First-principles data

With r2SCAN+D3(BJ), we obtain for TaTi2Se4Te2 in P3m1 (biaxially strained by -1% in the (0001) plane) a strain along the (0001) plane normal of 0.447 %.